Computed values

Task: estimate the r2SCAN meta-GGA result for tetragonal ZrRh2Si2 in No. 139.
Answer: net magnetic moment 0.0 μB per atom

Task: estimate the rev-vdW-DF2 result for CdAsI in Cmcm.
Answer: net magnetic moment 0.0 μB per atom

Task: estimate the r2SCAN meta-GGA result for La4Ge7 in C2221.
Answer: net magnetic moment 0.0 μB per atom

Q: What does rev-vdW-DF2 give for TaHSe in R-3m?
A: The net magnetic moment is 0.0 μB per atom.